revPBE predicts that Ti3Mo5N8 (space group Pmm2) has a density of states within about 0.4 eV of the Fermi level of 0.324 states/eV per atom.

DFT-PBE gives antiperovskite Mn3ZnC (space group Pm-3m) (no spin) a density of states within about 0.4 eV of the Fermi level of 1.607 states/eV per atom and an energy relative to the ferromagnetic start of 221.6 meV per Mn atom.

DFT-PBEsol gives Ti4PtNi3Si4 (space group Pm) (+2.4% equibiaxial strain in (001), other strain components zero) (remark: doubtful: the average over energy may be far from the value at the Fermi level itself, and can even change the other way) a density of states within about 0.4 eV of the Fermi level of 0.559 states/eV per atom.

rVV10 predicts that WTi3Se5TeS2 (space group P3m1) has a density of states within about 0.4 eV of the Fermi level of 0.399 states/eV per atom.